DFT results

| Crystal | Space group | Case | Functional | Remark | Result |
|---|---|---|---|---|---|
| monoclinic HfO2 | - | lead replacing hafnium (Pb_Hf), charge -1, spin 1/2, about C1 symmetry, nucleus: O with 3 Hf at 2.12 to 2.21 Å and 1 Pb at 2.40 Å, 2.4 Å from the atom with the most spin | DFT-HSE06 | this charge is never the stable one | ¹⁷O isotropic hyperfine coupling constant -32.7 MHz; A_dip(¹⁷O) (A∥ = A_iso + 2A_dip) -10.3 MHz; oxygen-17 quadrupole coupling constant (QCC) -0.66 MHz; asymmetry parameter η 0.89; local spin population from Voronoi analysis 0.068 electrons; atomic s spin population ρs (PAW sphere) 0.004 electrons |
| diffusion of the pair of substitutional Mo and a vacancy on Si sites along the (011) twin boundary in MnP-type NiSi | - | - | DFT-r2SCAN | not checked against measurements; a path might leave an antisite behind | Em along [100] 1.65 eV; Em along [01-1] 1.61 eV; migration barrier along the easiest direction, referenced to bulk 0.29 eV; migration barrier in the easiest direction minus the bulk's, plus the segregation energy -0.34 eV |
| surface reaction SiClF2_ads → SiF2_ads + Cl_ads on tetragonal MoSi2(110) terminated by both Mo and Si atoms | - | - | harmonic transition-state theory on optB88-vdW//rev-vdW-DF2 | the same calculation in rev-vdW-DF2 missed its lab check on barriers | log₁₀ of the forward rate constant kf (s⁻¹) at 200 °C 12.5; log₁₀ of the forward rate constant kf (s⁻¹) at 300 °C 12.6; log₁₀ of the forward rate constant kf (s⁻¹) at 400 °C 12.6; log10 of the backward rate constant in site⁻¹ s⁻¹ at 300 °C and unit coverages 12.1 |
| a shorted capacitor of wurtzite AlN (0001) between Ru(0001) electrodes | - | 16 cation planes thick, hcp Ru strained to fit the film, abrupt single-domain model, at the interface that the polarization points away from | r2SCAN+rVV10 | not checked against measurements | distance along the interface normal from the film's last cations to the 1st electrode layer 2.64 Å; Δz_buckling (first electrode layer) 0.05 Å; area-normalized Bader charge of the adjacent half-electrode 2.91 e/nm²; average net Bader charge of the outermost N in the film -2.08 e; largest outward offset of the film's N from its terminal cation layer 0.58 Å |
| second activated complex formed as HF acts with H3O⁺ to break the Si–Ge bond of SiH(GeH3)(OH)-GeH3 (a cluster mimicking SiGe) in aqueous solution | - | 3 further explicit waters, etchant at 1 mol/L, its parts already together, associative path; at this point: Si-Ge breaks and 2 H transfers | B3LYP-D4/C-PCM | - | Si–Ge(leaving group) distance 3.034 Å; imaginary frequency magnitude 101 1/cm |
| non-polar o-HfO2 (Pbcn) with 3.12% of the O sites empty and no compensating dopant | - | clamped to the polar phase's (111) plane at +2% biaxial strain, in its own lowest orientation, Hf32O62 cell | r2SCAN+rVV10 | - | ECN of Hf 5.7; average length of bonds to Hf 2.087 Å; ECN of O 2.9; average length of bonds to O 2.088 Å |
| rutile TiO2 | P4_2/mnm, tetragonal | osmium replacing titanium (Os_Ti), charge +3, spin 1/2, about D2h symmetry, nucleus: O with 3 Ti at 1.93 to 2.00 Å, 3.5 Å from the atom with the most spin, mean of 4 alike | r2SCAN on HSE06 geometries | - | local spin population from Voronoi analysis 0.003 electrons |
| cubic Al4Sb3As | P-43m, cubic | indium replacing aluminum (In_Al), an ordered alloy, in the growth that favours it most, with chemical potentials relative to the elements of 0 eV for In and -0.07 eV for Al | r2SCAN+rVV10 with HSE06 band edges | not checked against measurements | ΔEf(q = 0) with the Fermi energy at the VBM 0.15 eV; ΔHf (EF = E_VBM + Eg/2) 0.15 eV |
| OH⁻ attack on a SiF3-OSiH3 cluster representing SiO2 with Si–O bond rupture in aqueous medium | - | 6 further explicit waters, etchant at 1 mol/L, associative path | PBE0-D3(BJ)/SMD//B3LYP-D4 | this method missed its lab check; in ωB97M-V/SMD it lies below a neighboring minimum, so is no barrier from that side | ΔG(TS3, 2 H transfers) vs. separated reactants at 25 °C -23.6 kJ mol⁻¹; G(TS4) − G(separated reactants) for H transfer at 25 °C -25.8 kJ mol⁻¹ |
| the reaction Cu(dmap)2* → Cu(dmap)* + dmap* on Al-terminated θ-CuAl2(001) precovered with 21.9 Cu per nm² | - | 1.83 nm² cell, dmap: 1-dimethylamino-2-propoxide | rev-vdW-DF2 | this method missed its lab check on clean surfaces' barriers; the layer has a lower arrangement that the search missed; the saddle has no imaginary mode on a rigid slab; the layer rearranges into a lower form than its reference; the layer is metastable; the clean surface was searched harder than the layer; the clean surface's value is doubtful | ΔETS relative to the clean surface (gas-phase reference for both) 0.76 eV |
| reaction 59/6 NiAl(s) + Ni(dmap)2(g) → 13/6 Ni5Al3(s) + 2/3 Al2O3(s) + 2 AlN(s) + 4 C(s) + 6 CH4(g) | - | dmap: 1-dimethylamino-2-propoxide | RPBE//rev-vdW-DF2 | this method missed its lab check, putting depositions too far uphill | electronic energy of reaction -12.12 eV; ΔG at 200 °C with each gas at 1 bar -15.58 eV; ΔG at 300 °C with each gas at 1 bar -16.19 eV; ΔG at 400 °C with each gas at 1 bar -16.78 eV |
| zincblende BN | - | hydrogen–carbon complex (H_i–C_N), charge -1, spin 1/2, about Cs symmetry, nucleus: N with 4 B at 1.55 to 1.57 Å, 2.54 Å from the atom with the most spin | DFT-HSE06 | this charge is never the stable one | p contribution to the site's PAW-sphere spin magnetisation 0.004 electrons |